{"compound": "Ti2Fe", "space_group": "I4/mmm", "system": "(110) biaxial strain, ε = +0.5%", "method": "GGA-PBEsol", "density of states N(E) averaged over approximately EF ± 0.2 eV [states/eV per atom]": 1.188, "average Fermi velocity [10⁵ m/s]": 2.471, "strain-induced change in total energy [meV atom⁻¹]": 0.209, "half-trace of the in-plane stress tensor (compression negative) [GPa]": 1.103}
{"compound": "SrPt2GaAl", "space_group": "I-4m2", "method": "HSE", "density of states N(E) averaged over approximately EF ± 0.2 eV [states/eV per atom]": 0.395}
{"compound": "SbBS", "space_group": "R-3m", "system": "at the lattice parameters of SbBSe", "method": "rVV10", "density of states N(E) averaged over approximately EF ± 0.2 eV [states/eV per atom]": 0.158}
{"compound": "Co4PdNi", "space_group": "P-6m2", "method": "HSEsol", "density of states N(E) averaged over approximately EF ± 0.2 eV [states/eV per atom]": 0.288, "spin polarization near the Fermi level [%]": -19.88, "maximum atom-resolved spin moment [Bohr magnetons]": 2.206}
{"compound": "Sc2CuAl3", "space_group": "P3m1", "system": "at the lattice parameters of Sc2CuGa3", "method": "LDA", "density of states N(E) averaged over approximately EF ± 0.2 eV [states/eV per atom]": 0.417}
{"compound": "Hf2Zr2CN3", "space_group": "P3m1", "system": "(0001) biaxial strain, ε = -1.5%", "method": "GGA-PBEsol", "density of states N(E) averaged over approximately EF ± 0.2 eV [states/eV per atom]": 0.262, "strain-induced change in total energy [meV atom⁻¹]": 10.41, "half-trace of the in-plane stress tensor (compression negative) [GPa]": -9.532}
{"compound": "MnNi5Ga4", "space_group": "P4/mmm", "system": "under 5 GPa", "method": "AM05", "density of states N(E) averaged over approximately EF ± 0.2 eV [states/eV per atom]": 0.524, "spin polarization near the Fermi level [%]": -10.61, "maximum atom-resolved spin moment [Bohr magnetons]": 3.423}
{"compound": "Hf2Ni6B", "space_group": "Fm-3m", "method": "r²SCAN", "density of states N(E) averaged over approximately EF ± 0.2 eV [states/eV per atom]": 0.657}
{"compound": "NbV2CrN4", "space_group": "Cmmm", "method": "MS-B86bl", "density of states N(E) averaged over approximately EF ± 0.2 eV [states/eV per atom]": 0.583, "spin polarization near the Fermi level [%]": 46.01, "maximum atom-resolved spin moment [Bohr magnetons]": 2.570}
{"compound": "Pd2NiSn4", "space_group": "C2/m", "method": "GGA-PBEsol", "density of states N(E) averaged over approximately EF ± 0.2 eV [states/eV per atom]": 0.384}
{"compound": "Mg2IrRhZn4", "space_group": "Amm2", "method": "r2SCAN+D3(BJ)-ATM+SOC", "density of states N(E) averaged over approximately EF ± 0.2 eV [states/eV per atom]": 0.314}
{"compound": "Ta4Rh", "space_group": "I4/m", "system": "(001) biaxial strain, ε = -1.5%", "method": "GGA-PBEsol", "density of states N(E) averaged over approximately EF ± 0.2 eV [states/eV per atom]": 0.671, "strain-induced change in total energy [meV atom⁻¹]": 7.366, "half-trace of the in-plane stress tensor (compression negative) [GPa]": -4.785}
{"compound": "Sr4CoAg3", "space_group": "R-3m", "method": "LDA", "remark": "not the ground state", "density of states N(E) averaged over approximately EF ± 0.2 eV [states/eV per atom]": 0.668, "maximum atom-resolved spin moment [Bohr magnetons]": 0.155}
{"compound": "HfWTi3C5", "space_group": "R3m", "system": "under 4 GPa", "method": "vdW-DF2", "density of states N(E) averaged over approximately EF ± 0.2 eV [states/eV per atom]": 0.262}
{"compound": "MoMnIr2", "space_group": "P4/mmm", "method": "GGA-PBEsol", "density of states N(E) averaged over approximately EF ± 0.2 eV [states/eV per atom]": 0.575, "average Fermi velocity [10⁵ m/s]": 5.144, "spin polarization near the Fermi level [%]": -13.08, "polycrystalline shear modulus in the Voigt-Reuss-Hill approximation [GPa]": 198.8, "Young's modulus E in the Hill approximation [GPa]": 492.9, "elastic tensor component C11 [GPa]": 488.1}
{"compound": "Zr2Si (dizirconium silicide)", "space_group": "I4/mmm", "method": "r²SCAN", "density of states N(E) averaged over approximately EF ± 0.2 eV [states/eV per atom]": 0.578, "E − E(I4/mcm) [meV atom⁻¹]": 99.89}
{"compound": "BaScCoO6", "space_group": "P312", "method": "BLYP", "density of states N(E) averaged over approximately EF ± 0.2 eV [states/eV per atom]": 0.639, "spin polarization near the Fermi level [%]": -99.93, "maximum atom-resolved spin moment [Bohr magnetons]": 1.430}
{"compound": "Mg2PdH4", "space_group": "I4/mmm", "method": "HSE", "density of states N(E) averaged over approximately EF ± 0.2 eV [states/eV per atom]": 0.073}
{"compound": "SrNiGe3", "space_group": "I4mm", "method": "GGA-PBEsol", "density of states N(E) averaged over approximately EF ± 0.2 eV [states/eV per atom]": 0.344}
{"compound": "Pd2Te3", "space_group": "R-3m", "method": "rVV10", "density of states N(E) averaged over approximately EF ± 0.2 eV [states/eV per atom]": 0.564, "polycrystalline shear modulus in the Voigt-Reuss-Hill approximation [GPa]": 21.06, "Young's modulus E in the Hill approximation [GPa]": 56.97, "elastic tensor component C11 [GPa]": 95.84, "elastic tensor component C12 [GPa]": 52.23, "elastic tensor component C13 [GPa]": 53.71}
{"compound": "Ni2CuAl5", "space_group": "Imm2", "system": "at the lattice parameters of Ni2AgAl5", "method": "AM05", "density of states N(E) averaged over approximately EF ± 0.2 eV [states/eV per atom]": 0.435}
{"compound": "InSb (indium antimonide)", "space_group": "P-6m2", "method": "GGA-PBEsol", "density of states N(E) averaged over approximately EF ± 0.2 eV [states/eV per atom]": 0.512, "average Fermi velocity [10⁵ m/s]": 11.26}
{"compound": "Fe2B3", "space_group": "Cmcm", "method": "GGA-PBEsol", "density of states N(E) averaged over approximately EF ± 0.2 eV [states/eV per atom]": 0.666, "spin polarization near the Fermi level [%]": -48.46, "polycrystalline shear modulus in the Voigt-Reuss-Hill approximation [GPa]": 129.7, "Young's modulus E in the Hill approximation [GPa]": 338.2, "maximum atom-resolved spin moment [Bohr magnetons]": 1.117, "Poisson's ratio (Voigt–Reuss–Hill average)": 0.304}
{"compound": "CrRh3", "space_group": "Pm-3m", "system": "(001) biaxial strain, ε = +2%", "method": "r²SCAN", "density of states N(E) averaged over approximately EF ± 0.2 eV [states/eV per atom]": 1.050, "average Fermi velocity [10⁵ m/s]": 4.843, "spin polarization near the Fermi level [%]": 23.61, "maximum atom-resolved spin moment [Bohr magnetons]": 2.766}